Crystal, Case, Method, Remark, Result
amorphous HfO2 film surface with an areal OH density of 6.7/nm², "reaction O-H* + HfCl4 → O-HfCl3* + HCl at a full inhibitor layer of pyrrole (bound by pyrrole + OH* → C4H4N* + H2O; 3.3 per nm²), surface cell area 1.19 nm², p = 10 Pa", transition-state theory on rev-vdW-DF2//r²SCAN+rVV10, "not checked against measurements; from a constrained structure, not a true saddle; one patch of a glass that a learned potential made; the true top may be higher; with estimated vibrations", decadic logarithm of the rate coefficient in s⁻¹ for reaction out of the adsorbed state at 250 °C 2.0
gas-phase reaction SiH2(NMe2)2 + H2O → SiH(NMe2)2(OH) + H2, -, ωB97M-V//PBE0-D3(BJ), not checked against measurements; the barrier from the reactants' complex may be much higher, "one-step barrier height in enthalpy at 298 K with respect to the free reactants 117.8 kJ mol⁻¹; one-step free-energy barrier at T = 298 K and p = 1 bar, measured from the isolated reactants 165 kJ mol⁻¹; one-step free-energy barrier at T = 500 K and p = 1 bar, measured from the isolated reactants 198 kJ mol⁻¹; one-step free-energy barrier at T = 700 K and p = 1 bar, measured from the isolated reactants 231 kJ mol⁻¹"